Calculations on La2NiZnSi2 (lanthanum nickel zinc silicide) (Pmm2) with PBEsol (remark: doubtful: it relaxed to a cell whose proportions differ from the given one's by over 8%) yield an intrinsic resistivity at 300 K of 92.1 μΩ·cm.
With r²SCAN, we obtain for Sr2Pt2Sn intermetallic (Immm) an intrinsic resistivity at 300 K of 31.7 μΩ·cm.
Calculations on MgZr2Rh3 intermetallic (P4/mmm) (with the lattice vectors of MgTi2Rh3) with PBEsol yield an intrinsic resistivity at 300 K of 34.1 μΩ·cm.
With r²SCAN, we obtain for NbZn2Ag intermetallic (P4/mmm) an intrinsic resistivity at 300 K of 12.8 μΩ·cm.